Crystal; Symmetry; System; Functional; E_CBM − E_SS (lowest unoccupied surface state) [eV]; Scalar surface stress ½ Tr f (positive if tensile) [N/m]
BeGeP2; I-42d; (110) surface, ending in P over BeGe; r2SCAN; 0.44; 0.6
MgGeSb2; I-42d; (001) surface, ending in half a plane of Sb over MgGe; r²SCAN+rVV10; 0.24; 0.8
chalcopyrite Ga₂AsP; -; (102) surface plane, top layer Ga₂AsP, then Ga₂AsP; r2SCAN; 0.43; 0.6
Cu₅V₂O₁₀; P2₁/c, #14; (102̄) surface plane, top layer Cu, then O; r2SCAN; 0.47; -0.5
Zn₂(BO₃)(OH); P2₁, #4; (101̄) surface plane, top layer OH, then Zn; r2SCAN; 0.25; 2.4
PdP₂; C2/c, #15; (110) surface plane, top layer half a layer of Pd, then P; r2SCAN; 0.18; 2.2
NaMgAs; P4/nmm; (100) surface, ending in NaMgAs over NaMgAs; r2SCAN; 0.10; -0.2
AgSbAsO₆; C2/c, #15; (113̄) surface plane, top layer O, then half a layer of Ag, AsO₂ and O; r2SCAN; 0.34; 0.0
AgGeTaO₅; C2/c, #15; (110) surface plane, top layer O, then AgGe; r2SCAN; 0.13; -0.8
Ag₂CuTaTe₄; P4̄2m, #111; (001) surface plane, top layer half a layer of Cu, then 2 Te; r²SCAN+rVV10; 0.12; 0.1
SiAsSe₃; R3̄, #148; (011̄8) surface plane, top layer Se, then Se, As (out of SiAs), Si (out of SiAs), Se, Se and Se; r²SCAN+rVV10; 0.11; 0.1
hexagonal La₂O₃; P3̄m1, #164; (101̄0) surface plane, top layer half a layer of O, then LaO; r2SCAN; 0.76; -0.3
CrO; Cccm, #66; (221) surface plane, top layer half a layer of Cr, then O; r²SCAN+U; 0.21; 0.5
wolframite-type InVO4; P2/c; (010) surface, ending in 2 O over V; r2SCAN; 0.14; 1.7
Ca₂PN₃; Cmce, #64; (021) surface plane, top layer Ca, then N, Ca (out of CaN), N (out of CaN), P, N and Ca; r2SCAN; 1.33; 1.1
C₂₈H₂₈CuN₁₄; P1̄, #2; (111) surface plane, top layer H, then N (out of C₂HN₂), C, H (out of CH), C, HN₂, C (out of CH), CHN, H, H, H, C₂HN (out of C₂HN₂), CH, CH₃ and C₂H₂; r²SCAN+rVV10; 0.38; 0.1
Hf₃O₃N₂; Cmcm, #63; (010) surface plane, top layer 2 O, then 2 Hf; r2SCAN; 0.31; -0.1
Y₂HfO₅; Cmcm, #63; (001) surface plane, top layer Y, then O; r2SCAN; 1.14; 0.8
SrBr₂·H₂O; Pnma, #62; (101) surface plane, top layer H, then Br, O and H; r2SCAN; 0.30; 0.5
SnP4O12; Pbcn; (010) surface, ending in SnP2O4 over 2 O; r2SCAN; 0.58; 0.2
Sr6Co(CN2)2N3; P21212; (010) surface, ending in half a plane of N over C; r2SCAN; 0.68; 0.2
tetragonal MnV₂O₄; I4₁/a, #88; (101) surface plane, top layer half a layer of V, then Mn; r²SCAN+U; 0.34; 0.1
K₅AuP₂; P6₃/mmc, #194; (101̄0) surface plane, top layer half a layer of K, then K₃AuP₂; r²SCAN+rVV10; 0.21; 0.7
AgSc(SO₄)₂; C2/m, #12; (001) surface plane, top layer half a layer of Ag, then O; r2SCAN; 0.31; -0.1
zinc-blende BeTe; -; (110) surface plane, top layer BeTe, then BeTe; r2SCAN; 0.37; 0.3
MgNi₂O₃; Immm, #71; (010) surface plane, top layer MgNi₂O₃, then MgNi₂O₃; r²SCAN+U; 0.56; 3.5
Na₃Ca₃AlP₄; P6₃mc, #186; (101̄0) surface plane, top layer Ca, then 2 Na; r2SCAN; 0.17; 0.0
Fe₂TeO₆; P4₂/mnm, #136; (001) surface plane, top layer FeO₂, then TeO₂; r²SCAN+U; 0.43; 1.7
Ba₂ZnF₆; Cmce, #64; (110) surface plane, top layer F, then Ba; r2SCAN; 0.22; 0.1
chalcopyrite CuGaTe₂; -; (001) surface plane, top layer half a layer of Te, then CuGa; r²SCAN+rVV10; 0.17; 0.8
SrZnNiF₆; P3̄1c, #163; (101̄0) surface plane, top layer 4 F, then ZnNi; r²SCAN+U; 1.09; 0.4
Ba₂CuWO₆; I4/mmm, #139; (001) surface plane, top layer half a layer of Ba, then O; r2SCAN; 0.16; 1.1